According to HSE06 on r²SCAN geometries, an O atom (bonded to 3 In and 1 Ga; 3.81 Å from the defect) at an O vacancy holding one H (charge -1; as H on metal; the missing O was bonded to 1 In and 3 Zn; nearest metals In at 1.4 Å, Zn at 2.2 Å, Zn at 2.4 Å, Zn at 3.0 Å and In at 3.2 Å) in amorphous InGaZnO4 (remark: such values missed their lab check; a learned potential made the glass; metals trap two of the electrons, and in HSE06 such forms are almost never as stable as charge +1; includes a lasting rearrangement of the glass) has a NQCC C_Q for ¹⁷O of -1.62 MHz.